Simulation summary

Compound; Symmetry; Theory; Electrons per atom (filled shells, Bi 6s); Band centre from the valence band top (filled shells, Bi 6s) [eV]; Electrons per atom (filled shells, Bi 6p); Band centre from the valence band top (filled shells, Bi 6p) [eV]; Electrons per atom (filled shells, O 2p); Band centre from the valence band top (filled shells, O 2p) [eV]
CaBi2O4; C2/c; r²SCAN; 1.6; -8.14; 1.5; -2.94; 5.1; -1.88